compound & space group & theory & remark & ΔH_mix relative to Zr3AlC (Cmcm) and Hf3AlC (Cmcm) [meV atom⁻¹] \\
\hline
HfZr2AlC & Cmc2_1 & HSE & doubtful: it includes the strain energy of another functional's geometry & -0.630 \\